Relaxed structures from a DFT study of Ga on Al's site next to N on O's site in Al2O3 (R-3c)

They can include metastable forms, forms that only their symmetry keeps from distorting, and reference structures, such as a clean host or a free molecule. Many lattices were held, and may come from another functional. Learned potentials proposed many of the starting structures, and made any amorphous part.

A supercell with the defect (31 Al, 1 Ga, 1 N and 47 O atoms, charge -1), relaxed in r2SCAN:
80
Lattice="4.7596 8.2438 0 9.5191 0 0 4.7596 -2.7479 -8.6642" pbc="T T T"
Al 9.519 -0.006 -8.419
Al 14.288 -0.003 -8.429
Al 11.893 4.118 -8.431
Al 16.649 4.13 -8.423
O 5.683 -1.371 -7.573
O 10.469 -1.372 -7.603
O 7.859 -0.095 -7.602
O 12.644 -0.11 -7.595
O 10.245 1.482 -7.569
O 15.006 1.492 -7.585
O 12.819 2.742 -7.59
O 8.055 2.757 -7.593
O 10.244 4.007 -7.581
O 14.999 4.018 -7.578
O 12.612 5.589 -7.624
O 17.402 5.61 -7.589
Al 7.135 1.381 -6.74
Al 11.915 1.371 -6.74
Al 9.526 5.499 -6.735
Al 14.251 5.522 -6.714
Al 11.909 -1.394 -6.269
Al 9.524 2.769 -6.264
Al 14.283 2.751 -6.255
Al 7.151 -1.383 -6.229
N 8.767 -1.564 -5.419
O 4.041 -1.486 -5.417
O 6.399 0.13 -5.416
O 11.266 0.123 -5.434
O 13.374 1.378 -5.415
O 8.556 1.459 -5.428
O 6.401 2.642 -5.412
O 11.17 2.633 -5.414
O 8.787 4.237 -5.415
O 13.544 4.17 -5.405
O 10.952 5.472 -5.416
O 15.786 5.477 -5.42
Ga 9.495 -0.047 -4.708
Al 4.76 0.003 -4.574
Al 7.135 4.122 -4.571
Al 11.909 4.122 -4.57
Al 7.135 1.377 -4.085
Al 11.898 1.371 -4.089
Al 9.52 5.49 -4.095
Al 14.26 5.528 -4.108
O 10.248 6.981 -3.251
O 3.309 -0.001 -3.245
O 8.017 0.035 -3.183
O 5.482 1.267 -3.243
O 10.265 1.275 -3.232
O 12.622 2.85 -3.237
O 7.863 2.867 -3.244
O 5.679 4.129 -3.248
O 10.433 4.115 -3.246
O 7.878 5.382 -3.239
O 12.611 5.355 -3.212
O 15.03 6.946 -3.173
Al 9.518 2.744 -2.404
Al 4.758 2.757 -2.408
Al 7.148 6.868 -2.396
Al 11.899 6.866 -2.404
Al 9.523 -0.006 -1.965
Al 4.761 0.003 -1.925
Al 7.139 4.125 -1.929
Al 11.896 4.12 -1.922
O 1.65 -0.113 -1.08
O 6.401 -0.116 -1.071
O 4.033 1.487 -1.083
O 8.799 1.488 -1.082
O 10.979 2.749 -1.074
O 6.221 2.751 -1.087
O 4.035 4.007 -1.079
O 8.794 4.01 -1.084
O 6.418 5.595 -1.06
O 11.161 5.607 -1.077
O 8.6 6.864 -1.092
O 13.35 6.871 -1.077
Al 2.382 1.364 -0.227
Al 7.146 1.377 -0.247
Al 4.752 5.498 -0.243
Al 9.516 5.499 -0.234

A supercell with the defect (31 Al, 1 Ga, 1 N and 47 O atoms, charge -1), relaxed in HSE06:
80
Lattice="4.7596 8.2438 0 9.5191 0 0 4.7596 -2.7479 -8.6642" pbc="T T T"
Al 9.519 -0.005 -8.419
Al 14.288 -0.003 -8.428
Al 11.893 4.117 -8.43
Al 16.649 4.13 -8.422
O 5.683 -1.371 -7.572
O 10.469 -1.371 -7.603
O 7.86 -0.095 -7.601
O 12.644 -0.11 -7.594
O 10.245 1.483 -7.57
O 15.006 1.492 -7.584
O 12.819 2.742 -7.59
O 8.055 2.757 -7.593
O 10.243 4.007 -7.581
O 14.998 4.018 -7.577
O 12.611 5.589 -7.624
O 17.402 5.61 -7.588
Al 7.135 1.38 -6.741
Al 11.915 1.371 -6.741
Al 9.526 5.5 -6.736
Al 14.25 5.522 -6.714
Al 11.909 -1.394 -6.267
Al 9.524 2.77 -6.264
Al 14.283 2.75 -6.254
Al 7.152 -1.384 -6.226
N 8.77 -1.563 -5.418
O 4.041 -1.487 -5.416
O 6.399 0.13 -5.415
O 11.262 0.123 -5.434
O 13.373 1.378 -5.415
O 8.558 1.456 -5.428
O 6.402 2.641 -5.412
O 11.17 2.632 -5.414
O 8.787 4.236 -5.415
O 13.544 4.17 -5.405
O 10.951 5.472 -5.416
O 15.787 5.477 -5.42
Ga 9.496 -0.046 -4.714
Al 4.759 0.003 -4.575
Al 7.135 4.122 -4.572
Al 11.91 4.122 -4.571
Al 7.134 1.376 -4.083
Al 11.898 1.371 -4.087
Al 9.52 5.489 -4.093
Al 14.26 5.528 -4.107
O 10.247 6.982 -3.251
O 3.309 -0.001 -3.246
O 8.019 0.033 -3.186
O 5.482 1.267 -3.243
O 10.264 1.275 -3.233
O 7.863 2.867 -3.244
O 12.622 2.85 -3.237
O 5.679 4.129 -3.248
O 10.434 4.115 -3.246
O 7.878 5.382 -3.238
O 12.61 5.355 -3.212
O 15.03 6.949 -3.175
Al 9.518 2.743 -2.405
Al 4.758 2.758 -2.409
Al 7.147 6.868 -2.397
Al 11.899 6.867 -2.406
Al 9.523 -0.006 -1.966
Al 4.761 0.004 -1.924
Al 7.139 4.125 -1.928
Al 11.895 4.12 -1.921
O 1.65 -0.113 -1.081
O 6.401 -0.116 -1.071
O 4.034 1.488 -1.082
O 8.8 1.488 -1.082
O 10.979 2.749 -1.074
O 6.22 2.752 -1.087
O 4.035 4.007 -1.079
O 8.794 4.01 -1.084
O 6.418 5.595 -1.06
O 11.161 5.607 -1.076
O 8.6 6.864 -1.092
O 13.35 6.87 -1.078
Al 2.382 1.364 -0.227
Al 7.146 1.377 -0.248
Al 4.751 5.498 -0.245
Al 9.516 5.499 -0.235

A supercell with the defect (31 Al, 1 Ga, 1 N and 47 O atoms, charge -1), relaxed in PBEsol:
80
Lattice="4.7596 8.2438 0 9.5191 0 0 4.7596 -2.7479 -8.6642" pbc="T T T"
Al 9.519 -0.006 -8.416
Al 14.287 -0.003 -8.427
Al 11.893 4.118 -8.429
Al 16.649 4.129 -8.421
O 5.684 -1.37 -7.573
O 10.469 -1.373 -7.603
O 7.858 -0.096 -7.601
O 12.642 -0.111 -7.593
O 10.244 1.484 -7.569
O 15.005 1.493 -7.585
O 12.821 2.743 -7.59
O 8.057 2.756 -7.592
O 10.243 4.006 -7.582
O 14.998 4.018 -7.577
O 12.611 5.591 -7.622
O 17.401 5.611 -7.589
Al 7.135 1.38 -6.742
Al 11.914 1.372 -6.742
Al 9.525 5.499 -6.737
Al 14.251 5.521 -6.715
Al 11.908 -1.394 -6.267
Al 9.525 2.769 -6.262
Al 14.283 2.75 -6.254
Al 7.15 -1.382 -6.228
N 8.768 -1.562 -5.416
O 4.04 -1.488 -5.417
O 6.399 0.131 -5.417
O 11.264 0.123 -5.431
O 13.371 1.378 -5.415
O 8.557 1.458 -5.425
O 6.403 2.64 -5.412
O 11.171 2.632 -5.415
O 8.787 4.238 -5.415
O 13.546 4.173 -5.404
O 10.951 5.472 -5.417
O 15.784 5.476 -5.42
Ga 9.495 -0.047 -4.715
Al 4.759 0.003 -4.576
Al 7.135 4.12 -4.572
Al 11.91 4.124 -4.572
Al 7.136 1.375 -4.083
Al 11.897 1.371 -4.087
Al 9.52 5.49 -4.093
Al 14.262 5.528 -4.105
O 10.247 6.983 -3.251
O 3.311 -0.001 -3.245
O 8.019 0.035 -3.183
O 5.482 1.266 -3.243
O 10.264 1.273 -3.233
O 7.861 2.868 -3.243
O 12.621 2.851 -3.237
O 5.68 4.13 -3.248
O 10.435 4.115 -3.246
O 7.878 5.381 -3.238
O 12.612 5.354 -3.211
O 15.028 6.948 -3.174
Al 9.517 2.743 -2.407
Al 4.758 2.757 -2.41
Al 7.148 6.868 -2.398
Al 11.9 6.865 -2.408
Al 9.523 -0.006 -1.966
Al 4.761 0.003 -1.923
Al 7.139 4.125 -1.927
Al 11.896 4.119 -1.919
O 1.65 -0.115 -1.081
O 6.401 -0.118 -1.071
O 4.034 1.489 -1.083
O 8.801 1.488 -1.082
O 10.978 2.748 -1.075
O 6.219 2.751 -1.087
O 4.036 4.005 -1.079
O 8.794 4.008 -1.084
O 6.419 5.596 -1.06
O 11.162 5.608 -1.077
O 8.599 6.864 -1.091
O 13.35 6.871 -1.077
Al 2.381 1.364 -0.23
Al 7.147 1.376 -0.25
Al 4.752 5.498 -0.246
Al 9.516 5.499 -0.236

A supercell with the defect (31 Al, 1 Ga, 1 N and 47 O atoms, charge -1), relaxed in RPBE:
80
Lattice="4.7596 8.2438 0 9.5191 0 0 4.7596 -2.7479 -8.6642" pbc="T T T"
Al 9.519 -0.006 -8.416
Al 14.288 -0.003 -8.427
Al 11.893 4.117 -8.43
Al 16.649 4.13 -8.422
O 5.681 -1.37 -7.573
O 10.465 -1.373 -7.601
O 7.861 -0.093 -7.599
O 12.645 -0.107 -7.595
O 10.246 1.48 -7.568
O 15.007 1.49 -7.585
O 12.817 2.743 -7.59
O 8.052 2.757 -7.593
O 10.245 4.01 -7.582
O 15 4.022 -7.577
O 12.613 5.587 -7.623
O 17.403 5.607 -7.589
Al 7.135 1.381 -6.742
Al 11.916 1.372 -6.742
Al 9.526 5.5 -6.737
Al 14.25 5.521 -6.714
Al 11.909 -1.396 -6.268
Al 9.526 2.771 -6.264
Al 14.284 2.75 -6.254
Al 7.149 -1.383 -6.228
N 8.762 -1.568 -5.417
O 4.04 -1.484 -5.417
O 6.398 0.127 -5.416
O 11.27 0.12 -5.432
O 13.377 1.379 -5.415
O 8.557 1.464 -5.426
O 6.4 2.644 -5.412
O 11.169 2.635 -5.414
O 8.785 4.235 -5.416
O 13.544 4.168 -5.404
O 10.955 5.472 -5.417
O 15.787 5.477 -5.42
Ga 9.494 -0.049 -4.722
Al 4.759 0.003 -4.576
Al 7.135 4.121 -4.572
Al 11.91 4.124 -4.572
Al 7.134 1.376 -4.083
Al 11.898 1.371 -4.086
Al 9.52 5.49 -4.093
Al 14.26 5.527 -4.106
O 10.249 6.979 -3.251
O 3.307 -0.001 -3.245
O 8.013 0.036 -3.182
O 5.483 1.27 -3.243
O 10.268 1.278 -3.231
O 12.623 2.848 -3.237
O 7.864 2.865 -3.243
O 5.675 4.13 -3.248
O 10.431 4.116 -3.246
O 7.88 5.385 -3.238
O 12.613 5.357 -3.211
O 15.03 6.941 -3.173
Al 9.518 2.743 -2.406
Al 4.758 2.758 -2.41
Al 7.148 6.868 -2.398
Al 11.9 6.865 -2.408
Al 9.523 -0.006 -1.968
Al 4.761 0.004 -1.923
Al 7.139 4.125 -1.927
Al 11.896 4.119 -1.919
O 1.648 -0.111 -1.081
O 6.398 -0.113 -1.07
O 4.032 1.485 -1.082
O 8.8 1.484 -1.082
O 10.983 2.749 -1.073
O 6.223 2.751 -1.086
O 4.034 4.009 -1.078
O 8.793 4.012 -1.084
O 6.417 5.591 -1.059
O 11.16 5.604 -1.077
O 8.603 6.864 -1.092
O 13.353 6.872 -1.078
Al 2.382 1.364 -0.229
Al 7.147 1.377 -0.25
Al 4.751 5.499 -0.247
Al 9.516 5.499 -0.236
